| crystal | symmetry | case | functional | result |
|---|---|---|---|---|
| Pt4ZnGaSi | P4/mmm | - | DFT (PBEsol) | crystallographic density D_x 15.15 g/cc; electronic DOS g(E_F) 0.25 per eV per atom |
| HfNbHS₄ | P6₃/mmc | - | r²SCAN+D4, averaged at 300 K | ⟨m_h*⟩ 0.46 m0 |
| Mg₂PdHg | Fm3̄m | - | DFT (r2SCAN) | atomic volume 17.7 Å³/atom |
| Rb2Ni3S4 | Fmmm | temperature: 600, bands: hse06, doping: 21 | Boltzmann transport at a constant relaxation time (r²SCAN's bands fitted to HSE06's, with spin-orbit coupling) | thermopower at 600 K for hole doping of 10²¹ cm⁻³ within the constant scattering time approximation 116 μV/K; conductivity effective mass m*_c at 600 K for a hole concentration of 10²¹ cm⁻³ 1.50 m0; complexity factor N_v*K* for p-type doping of 10²¹ carriers/cm³ at 600 K 1.7; p-type PF_max (600 K, τ = 10 fs) 29.0 μW/(cm K²); (S²σ)_max for hole doping along the highest-PF axis (CRTA, τ = 10 fs, T = 600 K) 43.5 μW/(cm K²); best-to-worst-axis S²σ ratio at 600 K, at the hole concentration that maximizes the best-axis S²σ 575.6 |